Calculated properties

Within SevenNet-l3i5 (machine-learned potential), a neutral N interstitial defect in Al6Cu3Sr2 [P31m] (33-atom cell, from the pure elements) is found to have a formation energy of -0.91 eV.

A neutral Li antisite on the P site (5-fold site) in AuLiP2 [Cc] (32-atom cell, from the pure elements) was studied in hybrid DFT (HSE06) (remark: doubtful: it includes the strain energy of another functional's geometry), where its formation energy equals 1.35 eV.

Within BLYP, a neutral Si vacancy in Sc4Si3 [I-43d] (28-atom cell, Si-rich) (remark: doubtful: it includes the strain energy of another functional's geometry) is found to have a formation energy of 2.14 eV.

A neutral Ge-on-Ca antisite in Ca2Pd4Ge3Si [P-4m2] (30-atom cell, from the pure elements) was studied in DFT-PBEsol, where its formation energy equals 3.07 eV.

A neutral As vacancy in Ca2AlGeAs [P-1] (30-atom cell, from the pure elements) was studied in optB86b-vdW (remark: doubtful: it includes the strain energy of another functional's geometry), where its formation energy equals 2.94 eV.

Within DFT (r2SCAN), a neutral Se vacancy defect (site 2 of 4) in TaZr2HfSe8 [C2/m] (24-atom cell, from the pure elements) (remark: doubtful: it includes the strain energy of another functional's geometry) is found to have a formation energy of 3.61 eV.

A neutral Sc vacancy (next to 3 As and 3 Sb) in Sc6Sb2As3Te [C2/m] (36-atom cell, from the pure elements) was studied in hybrid DFT (HSE06) (remark: doubtful: it includes the strain energy of another functional's geometry), where its formation energy equals 3.88 eV.

Within DFT-PBEsol, a neutral H interstitial defect in AlV2ScO6 [R3] (40-atom cell, from the pure elements) is found to have a formation energy of 1.24 eV.

A neutral Si antisite on the Ru site in Co3RuGe3Si [R3] (32-atom cell, from the pure elements) was studied in DFT-PBEsol, where its formation energy equals 2.25 eV.

A neutral Yb vacancy in Yb4As3 [I-43d] (28-atom cell, Yb-rich) was studied in MACE-MPA-0 (machine-learned potential), where its formation energy equals 3.99 eV.

Within DFT (r2SCAN), a neutral Ir antisite on the In site in In4RhIr3 [I4/mmm] (32-atom cell, from the pure elements) is found to have a formation energy of 1.92 eV.

A neutral Mg vacancy in MgZn2O3 [P-3m1] (24-atom cell, from the pure elements) was studied in DFT (r2SCAN), where its formation energy equals 7.66 eV.